[r²SCAN+rVV10] a shorted capacitor of polar (Pca21) Hf0.5Zr0.5O2 (001) between O-ended RuO2(100) electrodes, 8 cation planes thick, ordered alloy, rutile RuO2 strained to fit the film, abrupt single-domain model, polarization counted from cubic fluorite, with 1 O added for each outermost cation at its top interface, polarized away from the top interface, at the interface that the polarization points away from (remark: not checked against measurements; the film reconstructed here): areal density of O-O bonds = 3.8 per nm², shortest length of O-O bonds = 1.43 Å, mean length of O-O bonds = 1.45 Å